Calculated properties

Pd5ZnSe in P4/mmm | GGA-PBEsol | density of states within about 0.4 eV of the Fermi energy 0.332 states/eV per atom
ordered Zr3In0.5Al0.5 in Pm-3 | rMS-RPBEl | density of states within about 0.4 eV of the Fermi energy 1.113 states/eV per atom
B2 VRu in Pm-3m | DFT-LDA | density of states within about 0.4 eV of the Fermi energy 1.550 states/eV per atom
VTaO4 in I-4m2, cadmium on the vanadium site, 1 out of 5 | r²SCAN+rVV10 | density of states within about 0.4 eV of the Fermi energy 0.143 states/eV per atom | spin polarization around the Fermi energy 94.64 % | net magnetic moment of the simulation cell (spin only) 7 Bohr magnetons | largest local spin magnetic moment μ_spin 1.428 Bohr magnetons
Ti2In in P6_3/mmc, neutral carbon in an interstitial position, supercell of 36 atoms | GGA-PBEsol | density of states within about 0.4 eV of the Fermi energy 1.190 states/eV per atom
Ti2Nb4Co7 in R3m, Al substituting for Ti (15-fold site), 1 in 8 | r²SCAN+rVV10 | density of states within about 0.4 eV of the Fermi energy 1.087 states/eV per atom | spin polarization around the Fermi energy -12.33 % | net magnetic moment of the simulation cell (spin only) 29.81 Bohr magnetons | largest local spin magnetic moment μ_spin 1.814 Bohr magnetons
Ta3TiV2C6 in P3m1, neutral titanium antisite on the tantalum site (site 1 of 3), supercell of 48 atoms | GGA-PBEsol | density of states within about 0.4 eV of the Fermi energy 0.402 states/eV per atom
ScHfSb in P4/nmm, germanium on the antimony site, 1 out of 8 | HSE | density of states within about 0.4 eV of the Fermi energy 0.576 states/eV per atom